ωB97M-V/SMD//B3LYP-D4 run on 3rd TS of In-Sb scission in InSb wet etching (etchant HCl, water solvent, cluster model InCl2(H2O)-SbH2), 3 further explicit waters, etchant at 1 mol/L, its parts already together, a path on which the metal first binds the new group; at this point: In-Sb breaks finished: In–Sb(leaving group) Wiberg bond index = 0.10, intrinsic atomic orbital (IAO) charge on the In center = 1.19 e, q_IAO(leaving Sb) = 0.36 e
optB88-vdW//rev-vdW-DF2 run on bromine-assisted abstraction Si2H6* + Br* → SiH3SiH2* + HBr* on Mo(110) precovered with 5.3 Br per nm², in-plane cell area 1.12 nm² (remark: not checked against measurements; an adsorbed state may be short-lived; only a state on top of the layer, and a chemisorbed one may have been missed; it may split as it lands; the layer rearranges into a higher form than its reference, and a lower one may exist) finished: ΔE of reaction with adsorbates at infinite separation = 0.22 eV
DFT (PBEsol) run on rutile TiO2 with 1 Gd for Ti and 1 interstitial H in 8 formula units, lowest arrangement found, stress-free, space group P1, the ideal rutile cell's axes a ≤ b, single domain at 0 K and fixed strain (remark: the same calculation in r2SCAN+rVV10 missed its lab check; the cell is polar, so this may be a frozen ferroelectric's response; undoped rutile TiO2 comes out much too soft) finished: smallest eigenvalue of the static dielectric tensor = 26.1, second-largest eigenvalue of the total (electronic + ionic) dielectric tensor = 66.8, static dielectric constant κ along the highest-permittivity principal axis = 89.8
r²SCAN-D4//ωB97X-D3(BJ) run on gas-phase dissociative electron attachment e⁻ + SiPhCl2 → SiCl2⁻ + Ph (remark: not checked against measurements) finished: 0 K thermochemical threshold energy = 1.20 eV